Simulation summary

SevenNet-l3i5 (machine-learned potential) predicts that Y6GaSn2 (P-62m) (remark: without LO-TO splitting) has an ω_max(Γ) of 171 1/cm.
MACE-MPA-0 (machine-learned potential) predicts that orthorhombic AlZn2NO2 (Cmc21, No. 36) (remark: without LO-TO splitting) has an ω_max(Γ) of 736 1/cm.
PET-MAD-S 1.6 (machine-learned potential) predicts that orthorhombic Hg2CdTe3 (F222, No. 22) (remark: without LO-TO splitting) has an ω_max(Γ) of 120 1/cm.
DFT-PBEsol gives orthorhombic PdYMg2 (Cmcm, No. 63) (remark: without LO-TO splitting) an ω_max(Γ) of 262 1/cm.
SevenNet-l3i5 (machine-learned potential) predicts that tetragonal Al4FeMn (P4/mmm, No. 123) (remark: without LO-TO splitting) has an ω_max(Γ) of 382 1/cm.
DFT-PBEsol gives Sc2FePt (P4/mmm) (remark: without LO-TO splitting) an ω_max(Γ) of 347 1/cm.
PET-OMat-S (machine-learned potential) gives tetragonal Ga4InP2As3 (I-4m2, No. 119) (remark: without LO-TO splitting) an ω_max(Γ) of 333 1/cm.
MEAM (force field) gives tetragonal CoV8 (I4/mmm, No. 139) (remark: without LO-TO splitting) an ω_max(Γ) of 285 1/cm.
MACE-MPA-0 (machine-learned potential) gives orthorhombic NiCo2TiSi2 (Pmn21, No. 31) (remark: without LO-TO splitting) an ω_max(Γ) of 405 1/cm.
PET-MAD-S 1.6 (machine-learned potential) predicts that orthorhombic Cu2SiS2Se (Imm2, No. 44) (remark: without LO-TO splitting) has an ω_max(Γ) of 523 1/cm.
PET-OMat-S (machine-learned potential) predicts that tetragonal Co2CaSi2N (I4/mmm, No. 139) (remark: without LO-TO splitting) has an ω_max(Γ) of 937 1/cm.
DFT-PBEsol gives rhombohedral Ni5PtCo (R3m, No. 160) (remark: without LO-TO splitting) an ω_max(Γ) of 297 1/cm.
DFT-PBEsol gives orthorhombic Fr2GeAs2 (Ibam, No. 72) (remark: without LO-TO splitting) an ω_max(Γ) of 261 1/cm.
MACE-MPA-0 (machine-learned potential) predicts that tetragonal Sc2Ge (P4/nmm, No. 129) (remark: without LO-TO splitting) has an ω_max(Γ) of 246 1/cm.
PET-OMat-S (machine-learned potential) predicts that rhombohedral Al2Nb2Ti3 (R-3m, No. 166) (remark: without LO-TO splitting) has an ω_max(Γ) of 318 1/cm.
PET-OMAD-S (machine-learned potential) predicts that monoclinic Sc6SiS5 (C2/m, No. 12) (remark: without LO-TO splitting) has an ω_max(Γ) of 383 1/cm.